First-principles data

TiNi3 (Pmmn, No. 59) | r2SCAN+rVV10 | density of states within about 0.2 eV of the Fermi level 0.461 states/eV per atom
BaCuSi2 (Cmcm, No. 63) | GAM | energy of formation 0.03 eV/atom
MgTa2O6 (C2/m) | DFT-r2SCAN | density 7.187 g/cm³ | mean distance to the nearest neighbour 1.885 Å | lattice constant a 9.846 Å | lattice constant b 3.760 Å | lattice constant c 6.664 Å | β of the conventional cell 115.4 °
VNi6Ge6 (P6/mmm), on the lattice of HfNi6Ge6 | MACE-MPA-0 (machine-learned potential) | bulk modulus 118 GPa
BaGa2PbO6 (R-3, No. 148) | SevenNet-0 (machine-learned potential) | volume 16.1 Å³/atom
bismuth diselenide (BiSe2) (R-3m, No. 166) | HSE06+D3(BJ) | density of states within about 0.2 eV of the Fermi level 0.584 states/eV per atom
Li2Ti3VO8 (P4332, No. 212) | DFT-HSE06 (remark: not the ground state) | net moment 0.21 μB/atom
NaVO2 (P2/c, No. 13) | DFT-r2SCAN (remark: doubtful: it includes the strain energy of another functional's geometry) | energy of formation -2.32 eV/atom